First-principles data

compound & symmetry & case & method & remark & result \\
\hline
MoPd4(10-11) surface & R-3m & film thickness 9.5 Å & HSE06 hybrid DFT & - & work function Φ 4.64 eV \\
Ca6Ag16N & Im-3m & V(Ag)[0] defect (6-fold site), 46-atom supercell & r2SCAN meta-GGA & - & average nearest-neighbor outward relaxation at the defect site -0.079 Å; maximum atomic displacement in the host lattice 0.084 Å \\
In3B2PAs4 & Imm2 & - & HSE06 hybrid DFT & doubtful & calculated electronic band gap 0.33 eV \\
Ta5CN4 & P-6m2 & F substituting for N (site 2 of 2), 1 in 16 & GGA-PBEsol & - & ΔE_sub 2.37 eV \\
Ca4Au5Si3 & Cm & Sb(Si) defect (site 3 of 3), site fraction 1/9 & r2SCAN meta-GGA & - & ΔE_sub -0.17 eV \\
La2TaNbO8 & P2 & P substituting for O (site 1 of 4), 12.5% P & MGGAC & - & net μ_spin per cell 1 μB; largest atomic spin magnetic moment 0.311 μB \\
cadmium metagermanate perovskite(100) surface & - & film thickness 10.6 Å & r2SCAN+D3(BJ)-ATM & - & ionisation energy 6.31 eV \\
Ca2AgIn & Fm-3m & Hg(Ag) defect, site fraction 1/8 & vdW-DF-cx & - & density of states N(E) averaged over approximately EF ± 0.4 eV 0.616 states/eV per atom \\
In2Ga4P3As3 & P1 & As(In)[0] defect (next to 4 As), vs. pure elements, 24 atoms/cell & DFT-LDA & doubtful: it includes the strain energy of another functional's geometry & formation enthalpy 1.54 eV \\
Mg2Cd4S4TeSe & Cm & - & r2SCAN meta-GGA & - & atomic volume 26.6 Å^3/atom \\
TiSnPtS6 & R3 & sheet, 2 layers & r2SCAN+D3(BJ) & - & mean nearest-neighbor separation 2.409 Å; vertical distance between the top and bottom atoms 8.558 Å; average spacing between neighboring layers 5.780 Å \\
AgAlGeO4 & I-4 & Pb(Al) defect, site fraction 1/5 & r2SCAN+rVV10 & - & net μ_spin per cell 1 μB; largest atomic spin magnetic moment 0.146 μB \\
tantalum & Im-3m & Co(Ta) defect, site fraction 1/32 & r2SCAN meta-GGA & doubtful & density of states N(E) averaged over approximately EF ± 0.4 eV 1.149 states/eV per atom \\
Sc3Se2 & Pnma & In(Sc) defect (site 2 of 3), site fraction 1/24 & HSE06 hybrid DFT & - & density of states N(E) averaged over approximately EF ± 0.4 eV 0.397 states/eV per atom \\
WSn3S4Se4 & R3m & Cl(S) defect (next to 3 Sn), site fraction 1/8 & TM & doubtful: it includes the strain energy of another functional's geometry & ΔE_sub -1.15 eV \\
Sn2Pb2GeSTe4 & Imm2 & - & GGA-PBEsol & doubtful & electron effective mass m* 0.20 m0 \\